First-principles data

LDA (VWN) gives MgCdZnO3 in P3m1 an electron effective mass of 0.20 electron masses.
PBE predicts that ferroelectric lithium niobate (pressure: 1.5 GPa) (remark: doubtful) has an electron effective mass of 1.09 electron masses.
PBE gives beta-quartz silica (ε_biax = -2.4% in the (0001) plane) (remark: doubtful: the differences between the cells may be largely numerical noise or rounding) an electron effective mass of 0.53 electron masses. Experimentally, SiO2 (amorphous) has an electron mass of 0.5 m_e (film, tunnelling effective mass, thermally grown thin oxide, Fowler-Nordheim tunnelling).
PBEsol gives orthorhombic lanthanum dititanate in Cmc2_1 (uniaxial strain ε = -3.6% along [010]) an electron effective mass of 1.39 electron masses.
optB88-vdW predicts that 1T-hafnium diselenide in P-3m1 (applied [11-20]–[0001] shear of +3.6%) (remark: doubtful) has an electron effective mass of 0.45 electron masses.
r2SCAN gives ordered Ga0.25Al0.75As in Cm (applied [001]–[010] shear of +1.5%) an electron effective mass of 0.17 electron masses.
r2SCAN gives Y2Sc3N5 in Immm (remark: doubtful) an electron effective mass of 0.23 electron masses.
TASK predicts that GaAl3N4 in P-4m2 (-3.6% biaxial strain in the (110) plane, other dimensions held) has an electron effective mass of 0.36 electron masses.
SCAN predicts that GeNbAsO6 in P312 (remark: doubtful) has an electron effective mass of 0.75 electron masses.
vdW-DF-cx gives ordered Rb2Zn0.5Hg0.5Cl4 in Pm (constrained to the Cs4ZnHgCl8 lattice) an electron effective mass of 0.84 electron masses.
PW91 gives ScGe2TaO6 in Fm-3m an electron effective mass of 0.29 electron masses.
PBEsol+D3(BJ) predicts that ordered Ga0.5Al0.5As0.25P0.75 in Fmm2 (uniaxial strain ε = -1% along [010]) has an electron effective mass of 0.34 electron masses.
PBEsol gives VNbO5 in Cm (pressure: 8 GPa) an electron effective mass of 1.04 electron masses.
PBE predicts that sodium germanate in Cmc2_1 (ε_biax = +2.25% in the (001) plane) has an electron effective mass of 0.43 electron masses.
PBE gives ordered In0.25Al0.75P0.5As0.5 in R3m (-2.25% biaxial strain parallel to (0001), zero out-of-plane strain) an electron effective mass of 0.33 electron masses.
TPSS gives Al3ScO6 in Cm (remark: doubtful) an electron effective mass of 1.07 electron masses.
PBE gives Pb2KTlI6 in P4/mmm an electron effective mass of 0.15 electron masses.
r2SCAN gives InAlScYN4 in Cm (uniaxial strain ε = +2.4% along [001]) an electron effective mass of 0.46 electron masses.
PBEsol+D3 gives 3C-silicon carbide (ε_biax = +1% in the (001) plane) an electron effective mass of 0.30 electron masses. As measured, unstrained SiC (3C, F-43m) has an electron mass of 0.32 m_e (conductivity).
optB86b-vdW predicts that ordered In0.75Ga0.25Te0.25Se0.75 in Cm (uniaxial strain ε = -1% along [001]) (remark: doubtful: the gap is so narrow that the bands may be inverted) has an electron effective mass of 0.07 electron masses.
PBE predicts that ordered PbS0.25Se0.25Te0.5 in Pmm2 (ε_biax = +0.8% in the (001) plane) (remark: doubtful: the result may have an error that comes from the set-up or the analysis) has an electron effective mass of 0.18 electron masses.
PW91 predicts that LuScTa2O8 in Cm (-2% uniaxial strain along [100]) has an electron effective mass of 0.94 electron masses.
PBE+U predicts that calcium selenogallate in I-4 has an electron effective mass of 0.24 electron masses.
PBE+D3(BJ) gives Cs3SbAsCl9 in P3m1 an electron effective mass of 0.54 electron masses.
SCAN predicts that TaNb2AsO10 in Pm (-3% uniaxial strain along [010]) has an electron effective mass of 0.76 electron masses.
TPSS predicts that SnTiPb2O6 in Pmm2 has an electron effective mass of 0.35 electron masses.
vdW-DF predicts that HgCaMg2O4 in R3m has an electron effective mass of 0.39 electron masses.
PBE gives Ga2Al3As5 in I-4m2 (+0.8% biaxial strain in the (001) plane) an electron effective mass of 0.07 electron masses.
PBE predicts that Ti2SrGeO6 in P4/mmm (remark: doubtful) has an electron effective mass of 0.59 electron masses.
PBE predicts that ordered AlP0.5As0.5 in R3m has an electron effective mass of 0.32 electron masses.
PBE predicts that TiSi3C4 in P3m1 has an electron effective mass of 0.99 electron masses.
rVV10 predicts that tin selenide in Cmcm (uniaxial strain ε = -1.5% along [100]) has an electron effective mass of 0.23 electron masses.